Computed values

- 4H-SiC, complex formed by phosphorus on the carbon site and interstitial carbon, hexagonal C site, spin moment 0 μB in charge state +3 and 1 μB in charge state +2, metastable in charge state +2: r2SCAN (remark: it has rearranged away from the named sites; the pair isn't bound at some charges; such values missed their lab check) Franck–Condon shift dFC in charge state +3, from the geometry of charge state +2 0.81 eV, S (q = +3, from the q = +2 geometry) 14, ħΩ (charge +3, +3/+2 configuration coordinate) 54 meV, Franck–Condon shift dFC in charge state +2, from the geometry of charge state +3 0.56 eV, S (q = +2, from the q = +3 geometry) 10, ħΩ (charge +2, +3/+2 configuration coordinate) 49 meV
- 2H-AlN, complex formed by oxygen on the nitrogen site and the hydrogen interstitial, spin-polarized, total moment 0 μB at charge state +2 and 1 μB at charge state +1, not the lowest-energy structure but a metastable one at charge state +2: HISS (remark: one charge is never the lowest (negative U); the pair isn't bound at some charges; from an extrapolated curve; such values missed their lab check) Franck–Condon shift dFC in charge state +1, from the geometry of charge state +2 2.97 eV